Computed values

Ti6AlAs2 [P-62m]; DFT-PBEsol; bulk modulus 138 GPa